Computed values

We ran PBEsol on Mo₃LiS₆ (P-3m1) and found that its density of states within about 0.2 eV of the Fermi level is 0.554 states/eV per atom.